Simulation summary

Within PBEsol, monoclinic Rb3SiTe3 in C2/m (using the K3SiTe3 cell parameters) is found to have a compression modulus of 22 GPa.